DFT results

Compound  System  Method  Remark  Thermodynamic transition level ε(+2/+1) relative to the valence band maximum of amorphous Si$_3$N$_4$ [eV]  Thermodynamic transition level ε(+1/0) relative to the valence band maximum of amorphous Si$_3$N$_4$ [eV]
N dangling bond (backed by two Si) with added H near the interface of SiO2 on Si3N4  6.6 Å into the amorphous Si3N4 from interface 2  HISS  one site in one model; the glass itself may hold the carrier; a lower structure may be missing; the same calculation in HSE06 missed its lab check  0.30  0.36